Calculated properties

| Formula | Symmetry | System | Theory | Remark | Result | measured |
|---|---|---|---|---|---|---|
| Ni2Ga3 | P-3m1 | - | DFT (r2SCAN) | - | K_0 144 GPa | - |
| LuTe2 | P-3m1 | - | r²SCAN+rVV10 | - | formation energy -1.09 eV atom⁻¹ | - |
| Si: the Si(001) surface with 1 N and 3 H added, structure 4636fb | - | - | Our DFT code (PBEsol) | - | relative energy (starting structure = 0) -0.01 eV | - |
| tetragonal AlCuSe4Sn (001) surface | #82 | against: TiO2 | band alignment (HSE06, as a correction to r²SCAN+rVV10) | - | ΔE_c vs rutile TiO2 (HSE06, most stable face) 0.99 eV; HSE06 hole injection barrier from rutile TiO2 -2.78 eV; min(CBO, VBO) with respect to rutile TiO2 (HSE06) -2.78 eV | - |
| ZnTe doped to 10^17.75 cm⁻³ with phosphorus and grown at 1000 °C with the anion chemical potential a fraction 0.2 of the way from the anion-poor to the anion-rich limit | - | - | VASP (PBEsol with hybrid band edges) | in holes, at the solubility limit | log₁₀(doping limit/cm⁻³) 19.37 | - |
| hexagonal MgO (10-12) surface | #194 | - | DFT (r2SCAN) | - | E_surf 2.09 J/m2 | MgO (Fm-3m): mean surface energy = 1 J/m² (298 K) |
| ThU3Re8 | Cm | - | DFT (r2SCAN) | - | mass per unit volume 18.08 g/cc; decomposition energy ΔE_d (compound minus competing phases) 8 meV/atom; atomisation energy per atom 6.92 eV atom⁻¹; N(E_F) 1.14 per eV per atom | - |
| trigonal CaH2S2 | #164 | - | DFT (r2SCAN) | - | mass per unit volume 1.79 g/cc | - |
| orthorhombic AgCa (010) surface | #63 | - | DFT (r2SCAN) | - | work function 2.65 eV | - |
| LaErAl4 | F-43m | - | DFT (r2SCAN) | - | volume per atom 21.1 Å³/atom | - |
| orthorhombic CoDySi | #62 | - | DFT (r2SCAN) | - | mass per unit volume 8.37 g/cc; decomposition energy ΔE_d (compound minus competing phases) 37 meV/atom; N(E_F) 0.65 per eV per atom | - |
| trigonal Cl6Na2Pb | #149 | - | r²SCAN+rVV10 | - | net spin moment 0.00 Bohr magnetons per atom | - |
| Ba11Te9F4 | R-3m | - | r²SCAN+rVV10 | - | volume per atom 37.6 Å³/atom | - |
| trigonal Hg3Te2 | #164 | - | DFT (r2SCAN) | - | mass per unit volume 7.71 g/cc; atomisation energy per atom 1.18 eV atom⁻¹; N(E_F) 0.015 per eV per atom | - |
| TlSmSe2 | R-3m | - | r²SCAN+rVV10 | - | mass per unit volume 7.16 g/cc; decomposition energy ΔE_d (compound minus competing phases) -49 meV/atom | TlSmSe2 (monoclinic): density = 6.94 g/cm³ (X-ray) |
| CuZn with 6% V for Zn | - | - | Our DFT code (PBE) | - | glide-plane antiphase boundary energy γ_APB 92 mJ/m²; APB energy on the cross-slip plane 39 mJ/m²; relative change in unit-cell parameter caused by the solute 0.173 % | - |
| defect chalcopyrite Al2HgSe4 (100) surface | #82 | - | r²SCAN+rVV10 | - | valence band maximum below the vacuum level 6.22 eV | - |
| GaAs doped to 10^19 cm⁻³ with beryllium and grown at 850 °C with the anion chemical potential a fraction 0.5 of the way from the anion-poor to the anion-rich limit | - | - | VASP (PBEsol with hybrid band edges) | in holes, at the solubility limit | log₁₀(doping limit/cm⁻³) 20.03 | - |
| beta-O5PV | - | - | DFT (r2SCAN) | - | net spin moment 0.00 Bohr magnetons per atom | - |
| orthorhombic Cl7InPt | #21 | - | r²SCAN+rVV10 | - | formation energy -0.99 eV atom⁻¹ | - |
| +0.5%-strained GaP with magnesium doping of 1×10¹³ cm⁻³ | - | - | VASP (r²SCAN) | - | impurity ionization energy 45.5 meV; root-mean-square radius √⟨r²⟩ 2.47 nm | - |
| orthorhombic Au3BiIn2 | #63 | - | r²SCAN+rVV10 | - | volume per atom 21.8 Å³/atom | - |
| Tl2CdO2Cl4 | C2/m | - | r²SCAN+rVV10 | - | calculated offset of the lowest direct gap above the band gap E_g in a free-standing single layer 0.34 eV; IP of the freestanding monolayer 7.83 eV; vacuum level difference across the freestanding monolayer 0.00 eV; calculated bulk-to-monolayer band-gap widening 0.34 eV; areal magnetization of an isolated monolayer 0 μB per nm² | - |
| GaN: GaN with 2 N added, in charge state +1, structure 8ef8e0 | - | - | Our DFT code (PBEsol) | - | relative energy (starting structure = 0) -0.77 eV | - |
| (Li, Ag)-codoped CuGaSe2 (10^16 and 10^20.7 cm⁻³, respectively) annealed at 400 °C following growth at 710 °C with anion share 1, copper share 0.8 and a hydrogen partial pressure of 10^−2 bar | - | - | VASP (PBEsol) | - | log10 of the p-type carrier density in 1/cm³ 21.00; acceptor level E_A 0.0408 eV; log10 of the compensating charge density in e/cm³ 19.69 | - |
| ilmenite-type MgO3Sn | - | - | DFT (r2SCAN) | - | calculated minimum direct band gap 3.74 eV | - |
| trigonal K2Li6Pd | #164 | - | DFT (r2SCAN) | - | formation energy -0.06 eV atom⁻¹ | - |
| 550 °C-annealed GaAs with a GaP content of 50% and zinc doping of 10^19.25 cm⁻³ (growth conditions: 800 °C, anion share 0.45, 10^−1 bar hydrogen) | - | - | HSE (33% exact exchange) defect energies in mass action | in holes, at the solubility limit | log₁₀(doping limit/cm⁻³) 19.43 | - |
| SnS doped to 10^19 cm⁻³ with thallium and grown at 700 °C with the anion chemical potential a fraction 1 of the way from the anion-poor to the anion-rich limit | - | - | Our DFT code (r²SCAN) | - | log10 of the p-type carrier density in 1/cm³ 20.41; acceptor level E_A 0.00336 eV; log10 of the compensating charge density in e/cm³ 15.51; log10 of the solubility limit in cm⁻³ 20.64; dopant chemical potential relative to saturation -0.413 eV | - |
| tetragonal LaNi2Si2 | #129 | - | r²SCAN+rVV10 | - | formation energy -0.79 eV atom⁻¹ | - |
| rhombohedral MgPbPd2Tl2 | #160 | - | DFT (r2SCAN) | - | net spin moment 0.00 Bohr magnetons per atom | - |
| Ni5Bi2As4 | P-3m1 | - | DFT (r2SCAN) | - | net spin moment 0.00 Bohr magnetons per atom | - |